First-principles data

- KCeGeSe4 in P21: r²SCAN+rVV10 magnetization 0.057 T